DFT results

Formula	Case	Method	Remark	Result
decomposition of surface-bound SiCl3 to surface-bound SiCl2 and chlorine adatom on Mo(111)	-	optB88-vdW//rev-vdW-DF2	not checked against measurements	Δ_rE for separately adsorbed species -0.73 eV
a-In-Ga-O (cation ratio In:Ga = 1:1)	In atom (bonded to 7 O; to 6 O without the defect; 3.91 Å from the defect) at an O vacancy (charge +2; the missing O was bonded to 3 In and 1 Ga; nearest metals Ga at 2.0 Å, In at 2.3 Å, In at 2.5 Å, In at 2.7 Å and In at 3.3 Å)	r2SCAN	not checked against measurements; a learned potential made the glass; without the cell's charged background, about 0.2 eV higher per unit of positive charge; with the core hole its sign may differ	In 1s binding energy shift in the initial-state approximation, relative to the In mean in the pristine film 0.52 eV; initial-state In 1s core-level binding energy shift relative to the same atom in the defect-free structure 0.07 eV